Simulation summary

| crystal | space group | case | theory | result |
|---|---|---|---|---|
| YAl4Sn | F-43m | neutral Y-on-Sn antisite, 48-atom cell | r²SCAN | average outward displacement of the defect's nearest neighbors 0.007 Å; maximum host-atom displacement Δr_max 0.080 Å |
| Sc3Ir2Cu | Cmmm | (100) surface, 4.6 Å film | GGA-PBEsol | work function Φ 3.42 eV |